Q: What does HSE06 give for the (100) surface of CeNi2As2 (P4/nmm) (8.3 Å film)?
A: The calculated energy band gap is 0.00 eV.

Q: What does PBEsol give for the (11-20) surface of RbIrPoO6 (P312) (5.5 Å film) (remark: doubtful: the gap is so narrow that the bands may be crossed or inverted)?
A: The calculated energy band gap is 0.07 eV.

Task: estimate the HSE06 result for LiAgInGaS4 (C2).
Answer: calculated energy band gap 2.71 eV

Task: estimate the HSE06 result for MgHf2C (R3m).
Answer: calculated energy band gap 0.00 eV